Simulation summary

transition-state theory on r2SCAN+rVV10 predicts that tricarbonyl(trimethylenemethane)ruthenium adsorbed on a full inhibitor layer of acetylacetone (enol) (bound by Hacac + NH2* → C5H7O2* + NH3; 3.4 per nm²), less one molecule per cell, on a-Si3N4 with an areal density of 4.3 per nm² for NH2 and 4.3 per nm² for NH (1.16 nm² periodic slab, gas held at 10 Pa) (remark: not checked against measurements; one patch of a glass that a learned potential made; the slab has a lower form; with estimated vibrations) has a log10 θ_mol,eq (fractional, non-reactive) at 250 °C of -8.1. transition-state theory on HSE06-D3(BJ)//r2SCAN+rVV10 gives tricarbonyl(1,3-cyclohexadiene)ruthenium adsorbed on a-Al2O3 slab with 7.2 surface OH per nm² (1.11 nm² periodic slab, gas held at 10 Pa) (remark: not checked against measurements; one patch of a glass that a learned potential made; the slab has a lower form) a log10 θ_mol,eq (fractional, non-reactive) at 250 °C of -5.7. transition-state theory on r2SCAN+rVV10 gives tetrakis(tert-butoxo)hafnium adsorbed on a full inhibitor layer of ethanol (bound by EtOH → C2H5O* + ½ H2; 6.7 per nm²), less one molecule per cell, on W (110), bare (1.48 nm² periodic slab, gas held at 10 Pa) (remark: not checked against measurements; the reference layer relaxed to a lower form; with estimated vibrations) a log10 θ_mol,eq (fractional, non-reactive) at 250 °C of -8.9. transition-state theory on rev-vdW-DF2//r2SCAN+rVV10 predicts that butyltrihydroxysilane adsorbed on Ru (0001), bare (1.01 nm² periodic slab, gas held at 10 Pa) (remark: this method missed its lab check on desorption) has a log10 θ_mol,eq (fractional, non-reactive) at 250 °C of -2.6. transition-state theory on rev-vdW-DF2//r2SCAN+rVV10 predicts that bis(ethylcyclopentadienyl)ruthenium adsorbed on a full inhibitor layer of trimethoxy(propyl)silane (bound by Si(nPr)(OMe)3 → SiC5H13O2* + CH3O*; 1.7 per nm²) on clean TiN (100) facet (1.78 nm² periodic slab, gas held at 10 Pa) (remark: not checked against measurements; its electronic state is in doubt; with estimated vibrations) has a log10 θ_mol,eq (fractional, non-reactive) at 250 °C of -9.5. transition-state theory on ωB97M-V//r2SCAN+rVV10 gives tetrakis(dimethylamido)zirconium adsorbed on a full inhibitor layer of bis(dimethylamino)dimethylsilane (bound by SiMe2(NMe2)2 + H* → SiC4H12N* + C2H7N; 2.1 per nm²), less one molecule per cell, on a-SiO2 slab with 4.1 surface OH per nm² (1.45 nm² periodic slab, gas held at 10 Pa) (remark: not checked against measurements; one patch of a glass that a learned potential made; the reference layer relaxed to a lower form; the slab has a lower form; with estimated vibrations) a log10 θ_mol,eq (fractional, non-reactive) at 250 °C of -7.3. transition-state theory on HSE06-D3(BJ)//r2SCAN+rVV10 predicts that tetrakis(dimethylamido)hafnium adsorbed on a full inhibitor layer of (dimethylamino)trimethylsilane (bound by SiMe3(NMe2) + H* → SiC3H9* + C2H7N; 3.0 per nm²), less one molecule per cell, on hydroxylated m-ZrO2(-111) with 4.5 bridging OH/nm² (1.33 nm² periodic slab, gas held at 10 Pa) (remark: not checked against measurements; with estimated vibrations) has a log10 θ_mol,eq (fractional, non-reactive) at 250 °C of -9.6. transition-state theory on rev-vdW-DF2//r2SCAN+rVV10 predicts that tetrakis(dimethylamido)hafnium adsorbed on a full inhibitor layer of acetylacetone (enol) (bound by Hacac + OH* → C5H7O2* + H2O; 3.3 per nm²) on a-HfO2 slab with 6.7 surface OH per nm² (1.19 nm² periodic slab, gas held at 10 Pa) (remark: not checked against measurements; one patch of a glass that a learned potential made; with estimated vibrations) has a log10 θ_mol,eq (fractional, non-reactive) at 250 °C of -10.0.